At the r2SCAN on HSE06 geometries level, Ga-site Zr in gallium arsenide (charge 0, spin 1/2, about D2 symmetry, nucleus: As with 4 Ga at 2.44 to 2.45 Å, 6.22 Å from the atom with the most spin, mean of 4 alike) (remark: another electronic state than HSE06's) shows an arsenic-75 quadrupolar coupling constant CQ of -5.93 MHz and a site spin magnetisation (Voronoi-cell integration) of 0.005 electrons.